{"compound": "a-HfO₂ slab with 6.7 surface OH per nm²", "system": "reaction O-H* + GaCl3 → O-GaCl2* + HCl at a full inhibitor layer of aniline (bound by aniline + OH* → C6H6N* + H2O; 4.2 per nm²), less one molecule per cell,, in-plane cell area 1.19 nm²", "method": "ωB97M-V//r2SCAN+rVV10", "remark": "not checked against measurements; one patch of a glass that a learned potential made", "apparent activation energy relative to the separated reactants [eV]": -0.64, "ΔE‡ (from the adsorbed state) [eV]": 0.53, "ΔETS = ETS(with inhibitor) − ETS(without inhibitor), best site on each surface [eV]": 0.52, "E(adsorbed products) − E(separated reactants) [eV]": -1.11, "energy of the separated products relative to the separated reactants [eV]": -0.77}